Calculated properties

* CuAu-type PtNi, -1.2% equibiaxial strain in (100): PET-OMat-S (machine-learned potential) ΔE vs. the undeformed cell 3.896 meV/atom, half-trace of the in-plane stress tensor (compression negative) -3.906 GPa
* HfZrNi2Au [Cmmm], -1% biaxial strain in the (001) plane: r²SCAN ΔE vs. the undeformed cell 2.675 meV/atom, half-trace of the in-plane stress tensor (compression negative) -2.467 GPa
* Co2TiZr [No. 225], -2.4% equibiaxial strain in (111): PET-OMat-S (machine-learned potential) ΔE vs. the undeformed cell 9.126 meV/atom, half-trace of the in-plane stress tensor (compression negative) -3.422 GPa
* double perovskite NbYBa2O6, +1% strain applied along the [111] axis: GGA-PBEsol ΔE vs. the undeformed cell 0.731 meV/atom, applied uniaxial stress (σ > 0 for tension) 1.671 GPa
* Ga4CuNi5 [No. 123], -0.8% equibiaxial strain in (001): r²SCAN (remark: doubtful) ΔE vs. the undeformed cell 0.195 meV/atom
* Ge3Sn2SeTe4 [Imm2], +1% biaxial strain in the (001) plane: SOGGA ΔE vs. the undeformed cell 1.771 meV/atom, half-trace of the in-plane stress tensor (compression negative) 1.104 GPa
* Al4Ru2Ni4Co [No. 156], under +0.75% shear between [11-20] and [1-100]: MACE-MPA-0 (machine-learned potential) ΔE vs. the undeformed cell 0.119 meV/atom, shearing stress (τ) 0.393 GPa
* Zn4TeSSe2 [Cm], +2.4% uniaxial strain along [010], other dimensions held: PET-OMat-S (machine-learned potential) ΔE vs. the undeformed cell 3.752 meV/atom, applied uniaxial stress (σ > 0 for tension) 2.050 GPa
* SnGeSSe3 [No. 11], +3% equibiaxial strain in (100): optPBE-vdW ΔE vs. the undeformed cell 15.40 meV/atom, half-trace of the in-plane stress tensor (compression negative) 3.094 GPa
* beta-cristobalite SiO2 [No. 122], under +4.5% shear between [100] and [001]: GGA-PBEsol ΔE vs. the undeformed cell 2.248 meV/atom, shearing stress (τ) 1.118 GPa
* chalcopyrite AlAgS2, +1% equibiaxial strain in (100): BEEF-vdW ΔE vs. the undeformed cell 0.815 meV/atom, half-trace of the in-plane stress tensor (compression negative) 0.625 GPa
* Ti2SiMoC4 [No. 156], biaxially strained by -3% in the (0001) plane, cell otherwise fixed: MACE-MPA-0 (machine-learned potential) ΔE vs. the undeformed cell 29.06 meV/atom, half-trace of the in-plane stress tensor (compression negative) -13.40 GPa